Computed values

Crystal; Symmetry; System; Functional; Remark; Result
diamond (carbon); -; Ce at a substitutional site, electrically neutral, 1x10^20 defects/cc; r2SCAN + T-matrix and Boltzmann transport; this method missed its lab check; "average phonon-defect scattering rate at 4 THz 1800 ns⁻¹; average phonon-defect scattering rate at 6 THz 41 ns⁻¹; average phonon-defect scattering rate at 8 THz 39 ns⁻¹; average phonon-defect scattering rate at 12 THz 76 ns⁻¹; average phonon-defect scattering rate at 16 THz 150 ns⁻¹; average phonon-defect scattering rate at 24 THz 150 ns⁻¹"
elemental silicon; -; Sc at a substitutional site, charge state +1, off-center Sc, free-carrier scattering neglected, defect concentration 1×10²⁰ cm⁻³; HSE06 (partly with r2SCAN force constants) + T-matrix and Boltzmann transport; "the same calculation in r2SCAN missed its lab check on dopants that give free carriers; rough, as its electronic state depends on the k-points; rough, as it relaxed to another structure than r2SCAN's; that move may be an artifact of one k-point; rough, as its distortion may be an artifact of one k-point"; "average phonon-defect scattering rate at 1 THz 0.94 ns⁻¹; average phonon-defect scattering rate at 1.5 THz 7.9 ns⁻¹; average phonon-defect scattering rate at 2 THz 230 ns⁻¹; average phonon-defect scattering rate at 3 THz 180 ns⁻¹; average phonon-defect scattering rate at 4 THz 230 ns⁻¹; average phonon-defect scattering rate at 6 THz 170 ns⁻¹"
4H-carborundum; -; B interstitial, 4H, q = +1, without phonon-carrier scattering, n_def = 1×10²⁰ cm⁻³; r2SCAN + T-matrix and Boltzmann transport; "this method missed its lab check on dopants that give free carriers; the defect's scattering is probably a little low"; "average phonon-defect scattering rate at 2 THz 0.062 ns⁻¹; average phonon-defect scattering rate at 3 THz 0.39 ns⁻¹; average phonon-defect scattering rate at 4 THz 1.8 ns⁻¹; average phonon-defect scattering rate at 6 THz 51 ns⁻¹; average phonon-defect scattering rate at 8 THz 99 ns⁻¹; average phonon-defect scattering rate at 12 THz 110 ns⁻¹"
gallium(III) nitride; -; Al incorporated on the Ga sublattice, electrically neutral, 1x10^20 defects/cc; PBEsol (partly with r2SCAN force constants) + T-matrix and Boltzmann transport; the same calculation in r2SCAN missed its lab check; "average phonon-defect scattering rate at 1 THz 0.019 ns⁻¹; average phonon-defect scattering rate at 1.5 THz 0.095 ns⁻¹; average phonon-defect scattering rate at 2 THz 0.30 ns⁻¹; average phonon-defect scattering rate at 3 THz 1.6 ns⁻¹; average phonon-defect scattering rate at 4 THz 6.1 ns⁻¹; average phonon-defect scattering rate at 6 THz 42 ns⁻¹"
zinc-blende GaAs; F-43m; Sb on As's site, neutral, 1e20 defects/cm³; PBEsol (partly with r2SCAN force constants) + T-matrix and Boltzmann transport; the same calculation in r2SCAN missed its lab check; "average phonon-defect scattering rate at 0.5 THz 0.0085 ns⁻¹; average phonon-defect scattering rate at 1 THz 0.22 ns⁻¹; average phonon-defect scattering rate at 1.5 THz 4.6 ns⁻¹; average phonon-defect scattering rate at 2 THz 33 ns⁻¹; average phonon-defect scattering rate at 3 THz 18 ns⁻¹; average phonon-defect scattering rate at 4 THz 3.0 ns⁻¹"
ZnInGaO4; R3m; Co on Ga's site, ordered model, neutral, 2 unpaired electrons, 1e20 defects/cm³; PBEsol (partly with r2SCAN force constants) + T-matrix and Boltzmann transport; "the same calculation in r2SCAN missed its lab check; leaves out scattering by the defect's spin or reorientation; the real, disordered material conducts heat much less well"; "average phonon-defect scattering rate at 0.5 THz 0.0023 ns⁻¹; average phonon-defect scattering rate at 1 THz 0.030 ns⁻¹; average phonon-defect scattering rate at 1.5 THz 0.14 ns⁻¹; average phonon-defect scattering rate at 2 THz 0.42 ns⁻¹; average phonon-defect scattering rate at 3 THz 7.5 ns⁻¹; average phonon-defect scattering rate at 4 THz 7.8 ns⁻¹"
aluminium nitride; -; Ge incorporated on the Al sublattice, 1×10²⁰ cm⁻³ of defects in the -1 charge state, neglecting phonon-carrier scattering; PBEsol (partly with r2SCAN force constants) + T-matrix and Boltzmann transport; "the same calculation in r2SCAN missed its lab check on dopants that give free carriers; the defect's scattering is probably a little low"; "average phonon-defect scattering rate at 2 THz 31 ns⁻¹; average phonon-defect scattering rate at 3 THz 210 ns⁻¹; average phonon-defect scattering rate at 4 THz 67 ns⁻¹; average phonon-defect scattering rate at 6 THz 140 ns⁻¹; average phonon-defect scattering rate at 8 THz 130 ns⁻¹; average phonon-defect scattering rate at 12 THz 150 ns⁻¹"
zinc-blende Ge0.5Si0.5; F-43m; N incorporated on the Ge sublattice, ordered structure, neutral defect with 1 unpaired electron, N relaxed off-site, defect concentration 1×10²⁰ cm⁻³; r2SCAN + T-matrix and Boltzmann transport; "this method missed its lab check; leaves out scattering by the defect's spin or reorientation; the real, disordered material conducts heat much less well"; "average phonon-defect scattering rate at 0.5 THz 0.031 ns⁻¹; average phonon-defect scattering rate at 1 THz 0.52 ns⁻¹; average phonon-defect scattering rate at 1.5 THz 3.2 ns⁻¹; average phonon-defect scattering rate at 2 THz 17 ns⁻¹; average phonon-defect scattering rate at 3 THz 62 ns⁻¹; average phonon-defect scattering rate at 4 THz 110 ns⁻¹"
aluminium arsenide; -; La incorporated on the Al sublattice, electrically neutral, 1x10^20 defects/cc; PBEsol (partly with r2SCAN force constants) + T-matrix and Boltzmann transport; "the same calculation in r2SCAN missed its lab check; from a small supercell, whose images affect the defect strongly"; "average phonon-defect scattering rate at 0.5 THz 1.0 ns⁻¹; average phonon-defect scattering rate at 1 THz 140 ns⁻¹; average phonon-defect scattering rate at 1.5 THz 30 ns⁻¹; average phonon-defect scattering rate at 2 THz 84 ns⁻¹; average phonon-defect scattering rate at 3 THz 75 ns⁻¹; average phonon-defect scattering rate at 4 THz 57 ns⁻¹"
monoclinic hafnium dioxide; P21/c; Nb incorporated on the Hf sublattice, 1×10²⁰ cm⁻³ of defects in the +1 charge state, neglecting phonon-carrier scattering; HSE06 (partly with r2SCAN force constants) + T-matrix and Boltzmann transport; "the same calculation in r2SCAN missed its lab check on dopants that give free carriers; the defect's scattering is probably a little low; the host's anharmonic force constants fit less well than usual"; "average phonon-defect scattering rate at 1.5 THz 0.52 ns⁻¹; average phonon-defect scattering rate at 2 THz 1.6 ns⁻¹; average phonon-defect scattering rate at 3 THz 8.8 ns⁻¹; average phonon-defect scattering rate at 4 THz 25 ns⁻¹; average phonon-defect scattering rate at 6 THz 47 ns⁻¹; average phonon-defect scattering rate at 8 THz 85 ns⁻¹"
β-Ga2O3; C2/m; P on O's site, threefold (two tetrahedral Ga neighbors) O site, charge -1, P relaxed off the site, no free-carrier scattering, 1e20 defects/cm³; r2SCAN + T-matrix and Boltzmann transport; "this method missed its lab check on dopants that give free carriers; the defect's scattering is probably a little low; the longest shear waves are probably too slow"; average phonon-defect scattering rate at 1 THz 1.5 ns⁻¹
sapphire (aluminium oxide); -; Fe incorporated on the Al sublattice, defect density 1e20 cm-3, +2 charge state, 3 unpaired spins, electron-phonon scattering not included; r2SCAN + T-matrix and Boltzmann transport; "this method missed its lab check on dopants that give free carriers; the defect's scattering is probably a little low; leaves out scattering by the defect's spin or reorientation"; "average phonon-defect scattering rate at 2 THz 0.39 ns⁻¹; average phonon-defect scattering rate at 3 THz 2.3 ns⁻¹; average phonon-defect scattering rate at 4 THz 9.2 ns⁻¹; average phonon-defect scattering rate at 6 THz 110 ns⁻¹; average phonon-defect scattering rate at 8 THz 120 ns⁻¹; average phonon-defect scattering rate at 12 THz 130 ns⁻¹"